First-principles data

a-In-Zn-O (cation ratio In:Zn = 1:3), O atom (bonded to 2 In and 2 Zn; 3.14 Å from the defect) at an O vacancy (charge +2; the missing O was bonded to 1 In and 3 Zn; nearest metals Zn at 2.3 Å, In at 2.3 Å, Zn at 2.6 Å, Zn at 2.7 Å and Zn at 2.7 Å); r²SCAN (remark: not checked against measurements; a learned potential made the glass; without the cell's charged background, about 0.2 eV higher per unit of positive charge; with the core hole its sign may differ); initial-state O 1s binding-energy shift (relative to its element's mean in the defect-free film): 0.02 eV; initial-state O 1s binding-energy shift (relative to the same atom without the defect): 0.04 eV